CdI2-type MnO2 was studied in r2SCAN+U, where its heat of formation equals -1.8 eV per atom. Experimentally, MnO2 (phase not stated) has a formation enthalpy of -520.1 kJ/mol (298 K, nonstoichiometric compound).

Within r2SCAN, with independent particles, MnPt12In3 (P4/mmm, #123) is found to have an imaginary part of the film's refractive index at 248 nm of 1.89 and an optical constant n of the film at a wavelength of 248 nm of 1.62.

InGaSe3 (P6_1, #169) was studied in r²SCAN, where its compression modulus equals 29 GPa.

Sc7Sn3N2 (I4/mmm) was studied in r2SCAN, for the best-conducting or the mean polarisation (remark: above a zero of ε1 at 0.54 eV that is too damped to count), where its lowest plasmon energy for the most conductive or the average polarisation equals 14.76 eV.